Calculated properties

formula	symmetry	case	method	longitudinal modulus along the plane normal [GPa]
rhombohedral LiTaO$_3$	R3c, no. 161	brittle cleavage parallel to the (10$\bar{1}$1) crystallographic plane, LiNbO$_3$-type, non-planar (corrugated) cut, the two halves interlocking by 0.60 Å, O-terminated on both sides	r²SCAN	247